According to the static χ⁽²⁾, static, by perturbation theory, Cs4Te3SeS2 (P-1) has a largest static d for like polarisations of 0.00 pm/V and a powder-averaged static d of 0.00 pm/V.
According to r²SCAN, the (110) surface of MgZnBr4 (Cmcm) has an ionization potential of 7.3 eV.
Experimentally, Tl3AsSe3 (hexagonal, R3m) has a thermal conductivity of 0.35 W/(m K) (single crystal, 300 K). According to r²SCAN+rVV10, Tl3AsSe3 (P213) (temperature: 300) has a lattice thermal conductivity in its best direction at 300 K by the Boltzmann equation in r2SCAN of 0.31 W/(m K), a mean lattice thermal conductivity with one isotope of each element at 300 K by the Boltzmann equation in r2SCAN of 0.31 W/(m K), a share of the heat-carrying phonons' scattering that is by four-phonon collisions at 300 K by the Boltzmann equation in r2SCAN of 15.1 %, a free path beyond which half of the heat is carried at 300 K by the Boltzmann equation in r2SCAN of 7.7 nm, a lattice thermal conductivity along a at 300 K by the Boltzmann equation in r2SCAN of 0.31 W/(m K) and a lattice thermal conductivity along b at 300 K by the Boltzmann equation in r2SCAN of 0.31 W/(m K).
At the r²SCAN, Reuss's bound at 300 K level, hexagonal Nd2Cu3Zn3Ge3 (No. 189) shows a Reuss bulk modulus at 300 K by r2SCAN of 86.6 GPa.